Formula & Space group & System & Theory & S (900 K, doping 1e+18 cm⁻³) [μV/K] & S (900 K, doping 1e+19 cm⁻³) [μV/K] & S (900 K, doping 1e+20 cm⁻³) [μV/K] & S (900 K, doping 1e+21 cm⁻³) [μV/K] \\
\hline
Cu$_3$PO$_4$ & I$\bar{4}$2m & hole transport & HSE06 + SOC & 681 & 641 & 445 & 248 \\